DFT results

At the ωB97X-D3(BJ) level, the gas-phase reaction Hf(CH3O)3Cp + SiF(OH)(OSiH3)2 → Hf(OSiF(OSiH3)2)(CH3O)2Cp + CH3OH (second reactant: a molecular model of a silanol beside a fluoride; surface modeled: silica) shows a change in entropy from reactants to products at 298 K and 1 bar of -61.2 J/(mol K) and a zero-point vibrational energy contribution to the heat of reaction of 4.5 kJ mol⁻¹.